Computed values

an orthorhombic (Pca2_1) Hf0.5Zr0.5O2(001) ferroelectric capacitor with Ti-terminated TiN(111) electrodes at zero bias (8 cation planes thick, ordered alloy, rock-salt TiN strained to fit the film, abrupt single-domain model, polarization counted from cubic fluorite, with 1/6 O added for each outermost cation at its top interface, at the top electrode) was studied in LDA on r2SCAN+rVV10 geometries (remark: the same calculation in r2SCAN+rVV10 missed its lab check; sensitive to spin; includes any change in the interface's bonding), where its n-type SBH difference between polarization states (away from minus toward the electrode) equals 0.12 eV.
Within r2SCAN+rVV10, a short-circuited Mo(110)/wurtzite Al0.67Sc0.33N(0001)/Mo(110) capacitor (8 cation planes thick, ordered alloy with zigzag chains of the rarer cation, bcc Mo strained to fit the film, abrupt single-domain model, with Hf in place of all the outermost cations at its top interface, at the top electrode) (remark: this method missed its lab check; includes any change in the interface's bonding) is found to have an n-type SBH difference between polarization states (away from minus toward the electrode) of -0.10 eV and an effective interfacial screening length of -0.004 angstrom.